DD-RSH-CAM predicts that a Se-for-Sb substitution (Se_Sb) in aluminium antimonide in F-43m (remark: this method missed its lab check on levels) has a ZPL for capture of a valence-band hole (initial charge state 0) of 1.55 eV, a reorganisation energy λ for hole capture by a centre of charge 0 of 0.09 eV, a luminescence peak if a centre of charge 0 captures a hole radiatively of 1.46 eV and an emission bandwidth at room temperature for hole capture by a center of charge 0 of 0.16 eV.
DD-RSH-CAM gives interstitial Co in rutile GeO2 in P42/mnm (remark: a lower state may be missing; this method missed its lab check on levels) a ZPL for capture of a valence-band hole (initial charge state +1) of 4.66 eV, a reorganisation energy λ for hole capture by a centre of charge +1 of 2.16 eV, a mean phonon energy ħω for hole capture at q = +1 of 52 meV, a S (Huang–Rhys, lower bound) for h⁺ capture at q = +1 of 41.2, a classical activation energy for non-radiative capture of a hole by the defect with charge +1 of 0.72 eV and a luminescence peak if a centre of charge +1 captures a hole radiatively of 2.50 eV.
r2SCAN+rVV10 with HSE06 band edges predicts that an interstitial Fe atom (Fe_i) in 1T-hafnium disulphide (remark: a lower state may be missing) has a ZPL for capture of a valence-band hole (initial charge state +1) of 1.13 eV, a reorganisation energy λ for hole capture by a centre of charge +1 of 0.28 eV and an emission bandwidth at room temperature for hole capture by a center of charge +1 of 0.28 eV.
HSE06 gives an Ir-for-Al substitution (Ir_Al) in ordered Ga0.875Al0.125As in F-43m (alloy with ordered site occupancies) (remark: a lower state may be missing) a zero-phonon line (ZPL) for electron capture at q = +1 of 0.87 eV.
r2SCAN with HSE06 band edges gives an interstitial Au atom (Au_i) in rutile magnesium difluoride in P42/mnm (remark: a lower state may be missing) a ZPL for capture of a valence-band hole (initial charge state -1) of 5.65 eV, a reorganisation energy λ for hole capture by a centre of charge -1 of 1.83 eV and an emission bandwidth at room temperature for hole capture by a center of charge -1 of 0.81 eV.
HSE06 gives Rh on Ge's site in cristobalite-like GeSe2 in I-42d a zero-phonon line (ZPL) for electron capture at q = 0 of 1.46 eV, a reorganization energy for electron capture by the q = 0 defect of 0.32 eV, an average phonon energy for electron capture in charge state 0 of 19 meV, a lower limit of the Huang-Rhys parameter for electron capture at q = 0 of 16.6, a classical NMP barrier (e⁻ capture, initial charge state 0) of 1.01 eV and an emission peak energy for radiative electron capture in charge state 0 of 1.14 eV.
HSE06 predicts that a Ba-for-Al substitution (Ba_Al) in ordered Sc0.125Al0.875N in Cm (alloy with ordered site occupancy, 2a crystallographic site with 4 adjacent nitrogen atoms, 1.91 Å away on average) (remark: a lower state may be missing; not checked against measurements) has a zero-phonon line (ZPL) for electron capture at q = 0 of 3.92 eV, a reorganization energy for electron capture by the q = 0 defect of 0.83 eV, an average phonon energy for electron capture in charge state 0 of 67 meV, a lower limit of the Huang-Rhys parameter for electron capture at q = 0 of 12.4, a classical NMP barrier (e⁻ capture, initial charge state 0) of 2.86 eV and an emission peak energy for radiative electron capture in charge state 0 of 3.09 eV.
HSE06 gives interstitial Ti in rock-salt PbSe in Fm-3m (remark: a lower state may be missing; a charge may not be stable; this method missed its lab check on levels) a zero-phonon line (ZPL) for electron capture at q = +4 of 0.45 eV, a reorganization energy for electron capture by the q = +4 defect of 0.38 eV, an average phonon energy for electron capture in charge state +4 of 20 meV, a lower limit of the Huang-Rhys parameter for electron capture at q = +4 of 19.0 and a classical NMP barrier (e⁻ capture, initial charge state +4) of 0.00 eV.
HSE06 gives an interstitial Mo atom (Mo_i) in ordered Ga0.75Al0.25P in P-43m (alloy with ordered site occupancies) (remark: a lower state may be missing; this method missed its lab check on levels) a zero-phonon line (ZPL) for electron capture at q = +1 of 1.20 eV, a reorganization energy for electron capture by the q = +1 defect of 0.16 eV, an average phonon energy for electron capture in charge state +1 of 32 meV, a lower limit of the Huang-Rhys parameter for electron capture at q = +1 of 4.9, a classical NMP barrier (e⁻ capture, initial charge state +1) of 1.73 eV and an emission peak energy for radiative electron capture in charge state +1 of 1.05 eV.
r2SCAN+rVV10 with HSE06 band edges gives C on Mg's site in Mg3CdTe4 in P-43m (an ordered alloy) a zero-phonon line (ZPL) for electron capture at q = +1 of 1.76 eV, a reorganization energy for electron capture by the q = +1 defect of 0.39 eV, an average phonon energy for electron capture in charge state +1 of 20 meV, a lower limit of the Huang-Rhys parameter for electron capture at q = +1 of 19.4, a classical NMP barrier (e⁻ capture, initial charge state +1) of 1.18 eV and a spectral width of the emission at room temperature (e⁻ capture, initial q = +1) of 0.34 eV.